Crystal; Space group; System; Method; Remark; Result; experimental value
orthorhombic Zr2CrHf2Mn intermetallic; Cmcm; -; PET-OMat-S (machine-learned potential); -; "Voigt–Reuss–Hill shear modulus 35.53 GPa; aggregate Young's modulus Y (VRH) 95.64 GPa; isotropic Poisson ratio (VRH) 0.346; speed of sound (longitudinal, polycrystalline) 3.975 km/s; transverse sound velocity vt of the polycrystalline aggregate 1.930 km/s; Debye temperature (elastic) 243.0 K"; -
hexagonal chromium diphosphide (CrP2); P6_3/mmc; -; PET-OMat-S (machine-learned potential); -; "Voigt–Reuss–Hill shear modulus 70.12 GPa; aggregate Young's modulus Y (VRH) 177.7 GPa; elastic stiffness coefficient c11 153.9 GPa; elastic stiffness coefficient c12 82.70 GPa; elastic stiffness coefficient c13 88.94 GPa; elastic stiffness coefficient c33 414.0 GPa"; -
B1 barium monoxide; -; -; PET-OMAD-S (machine-learned potential); -; "Voigt–Reuss–Hill shear modulus 38.11 GPa; aggregate Young's modulus Y (VRH) 97.32 GPa; elastic stiffness coefficient c11 132.6 GPa; elastic stiffness coefficient c12 42.68 GPa; elastic stiffness coefficient c44 34.13 GPa; isotropic Poisson ratio (VRH) 0.277"; shear modulus = 36 GPa (298 K), C11 = 121 GPa (rocksalt), C12 = 50.03 GPa (rock salt, 298 K), C44 = 34.4 GPa (cubic, single crystal, 298 K), Poisson's ratio = 0.282 (rock salt, 280 K, adiabatic, Hill average of single-crystal constants, ultrasonic pulse)
NaCaP; F-43m; -; N12; -; "Voigt–Reuss–Hill shear modulus 25.26 GPa; aggregate Young's modulus Y (VRH) 63.07 GPa; elastic stiffness coefficient c11 82.61 GPa; elastic stiffness coefficient c12 21.39 GPa; elastic stiffness coefficient c44 22.21 GPa"; -
trigonal HgB2C8N8; P-3m1; using the ZnB2C8N8 cell parameters; PET-MAD-S 1.6+D3(BJ) (machine-learned potential); -; "Voigt–Reuss–Hill shear modulus 5.40 GPa; aggregate Young's modulus Y (VRH) 14.97 GPa; elastic stiffness coefficient c11 27.12 GPa; elastic stiffness coefficient c12 14.84 GPa; elastic stiffness coefficient c13 20.28 GPa; elastic stiffness coefficient c33 43.64 GPa"; -
rhombohedral lithium aluminum lead oxide (LiAlPb2O6); R3; -; MACE-MPA-0 (machine-learned potential); -; "Voigt–Reuss–Hill shear modulus 58.36 GPa; aggregate Young's modulus Y (VRH) 141.5 GPa; elastic stiffness coefficient c11 192.7 GPa; elastic stiffness coefficient c12 69.36 GPa; elastic stiffness coefficient c13 29.57 GPa; elastic stiffness coefficient c33 124.5 GPa"; -
tetragonal calcium metaborate (CaB2O4); I4/m; -; MACE-MPA-0 (machine-learned potential); -; "Voigt–Reuss–Hill shear modulus 47.13 GPa; aggregate Young's modulus Y (VRH) 113.7 GPa; elastic stiffness coefficient c11 128.1 GPa; elastic stiffness coefficient c12 21.93 GPa; elastic stiffness coefficient c13 -7.81 GPa; elastic stiffness coefficient c33 356.0 GPa"; -
tetragonal MgNiPtIn intermetallic; P4/mmm; -; SevenNet-0 (machine-learned potential); -; "Voigt–Reuss–Hill shear modulus 29.43 GPa; aggregate Young's modulus Y (VRH) 81.94 GPa; elastic stiffness coefficient c11 159.5 GPa; elastic stiffness coefficient c12 88.58 GPa; elastic stiffness coefficient c13 126.0 GPa; elastic stiffness coefficient c33 165.6 GPa"; -
orthorhombic scandium zinc nitride (Sc3ZnN); Cmcm; -; MACE-MPA-0 (machine-learned potential); -; "Voigt–Reuss–Hill shear modulus 52.44 GPa; aggregate Young's modulus Y (VRH) 130.4 GPa; isotropic Poisson ratio (VRH) 0.243; speed of sound (longitudinal, polycrystalline) 6.113 km/s; transverse sound velocity vt of the polycrystalline aggregate 3.561 km/s; Debye temperature (elastic) 455.6 K"; -
monoclinic TaWSiGe3; C2; -; PET-OMat-S (machine-learned potential); -; "Voigt–Reuss–Hill shear modulus 88.36 GPa; aggregate Young's modulus Y (VRH) 225.1 GPa; isotropic Poisson ratio (VRH) 0.274; speed of sound (longitudinal, polycrystalline) 5.104 km/s; transverse sound velocity vt of the polycrystalline aggregate 2.850 km/s; Debye temperature (elastic) 378.6 K"; -
triclinic cadmium mercury tin telluride (Cd2HgSnTe4); P1; -; PET-OMat-S (machine-learned potential); -; "Voigt–Reuss–Hill shear modulus 10.87 GPa; aggregate Young's modulus Y (VRH) 27.79 GPa; isotropic Poisson ratio (VRH) 0.278; speed of sound (longitudinal, polycrystalline) 2.391 km/s; transverse sound velocity vt of the polycrystalline aggregate 1.326 km/s; Debye temperature (elastic) 133.9 K"; -
rhombohedral scandium titanium bismuth oxide (Sc2TiBiO6); R3; -; MACE-MPA-0 (machine-learned potential); -; "Voigt–Reuss–Hill shear modulus 49.35 GPa; aggregate Young's modulus Y (VRH) 132.1 GPa; elastic stiffness coefficient c11 225.7 GPa; elastic stiffness coefficient c12 124.4 GPa; elastic stiffness coefficient c13 91.31 GPa; elastic stiffness coefficient c33 181.3 GPa"; -
Hf3Pd4Si4; Immm; on the lattice of Nb3Pd4Si4; r²SCAN; -; "Voigt–Reuss–Hill shear modulus 106.0 GPa; aggregate Young's modulus Y (VRH) 273.3 GPa; isotropic Poisson ratio (VRH) 0.289; speed of sound (longitudinal, polycrystalline) 5.795 km/s; transverse sound velocity vt of the polycrystalline aggregate 3.159 km/s; Debye temperature (elastic) 423.0 K"; -
YInS2; R-3m; -; PET-MAD-S 1.6 (machine-learned potential); -; "Voigt–Reuss–Hill shear modulus 27.35 GPa; aggregate Young's modulus Y (VRH) 69.41 GPa; elastic stiffness coefficient c11 91.28 GPa; elastic stiffness coefficient c12 25.98 GPa; elastic stiffness coefficient c13 31.47 GPa; elastic stiffness coefficient c33 89.68 GPa"; -
orthorhombic Mn3MgSeTe3; Amm2; -; MACE-MPA-0 (machine-learned potential); not the ground state; "Voigt–Reuss–Hill shear modulus 11.67 GPa; aggregate Young's modulus Y (VRH) 31.76 GPa; isotropic Poisson ratio (VRH) 0.361; speed of sound (longitudinal, polycrystalline) 3.546 km/s; transverse sound velocity vt of the polycrystalline aggregate 1.652 km/s; Debye temperature (elastic) 175.2 K"; -
tetragonal barium yttrium manganese phosphide (BaYMn4P4); P4/mmm; at 3 GPa; HSE; doubtful; "Voigt–Reuss–Hill shear modulus 43.69 GPa; aggregate Young's modulus Y (VRH) 108.9 GPa; elastic stiffness coefficient c11 144.3 GPa; elastic stiffness coefficient c12 54.54 GPa; elastic stiffness coefficient c13 38.65 GPa; elastic stiffness coefficient c33 104.8 GPa"; -